- Hf1 Ta2 Te8 Zr1 (P-3m1), S_Te (site 1 of 4), substituted fraction x = 1/24: rVV10 ΔE_sub -1.09 eV
- Al3 As6 Ga1 In2 (P1), Tl_Ga, substituted fraction x = 1/4: hybrid DFT (HSE06) ΔE_sub 1.07 eV